- TiRhAu₄ in #8: DFT-r2SCAN closest Ti–Rh contact distance 2.23 Å, shortest Au–Au bond length 2.77 Å
- AgSe in C2/m: DFT-r2SCAN closest Ag–Se contact distance 2.57 Å
- BaAlUO₅ in #15: r2SCAN+U closest Al–O contact distance 1.79 Å, closest U–O contact distance 2.10 Å, closest Ba–O contact distance 2.58 Å
- chalcopyrite ZnGeSb₂ in #122: r2SCAN+rVV10 closest Zn–Sb contact distance 2.61 Å, closest Ge–Sb contact distance 2.65 Å
- BaAgRhCl₆ in #149: r2SCAN+rVV10 closest Rh–Cl contact distance 2.35 Å, closest Ag–Cl contact distance 2.72 Å, closest Ba–Cl contact distance 3.06 Å
- MnIr7 in Fm-3m: DFT-r2SCAN shortest Ir–Ir bond length 2.71 Å, closest Mn–Ir contact distance 2.71 Å
- C12H17NO4S in P21: r2SCAN+rVV10 closest C–H contact distance 1.09 Å, closest C–O contact distance 1.21 Å, closest O–S contact distance 1.44 Å, closest C–N contact distance 1.45 Å, shortest C–C bond length 1.51 Å
- Cs₂AcPaS₄ in #10: r2SCAN+rVV10 closest Pa–S contact distance 2.82 Å, closest Ac–S contact distance 2.98 Å, closest Cs–S contact distance 3.44 Å
- RuGa in C2/m: DFT-r2SCAN closest Ru–Ga contact distance 2.55 Å
- SrRhGeN in #129: DFT-r2SCAN closest Ge–N contact distance 1.80 Å, closest Rh–Ge contact distance 2.42 Å, closest Sr–N contact distance 2.51 Å
- Pa₂CoC₂ in #139: DFT-r2SCAN closest Co–C contact distance 2.00 Å, closest Pa–C contact distance 2.33 Å
- TiNb₂AuN in #123: DFT-r2SCAN closest Ti–N contact distance 2.07 Å, closest Nb–N contact distance 2.12 Å, closest Nb–Au contact distance 2.96 Å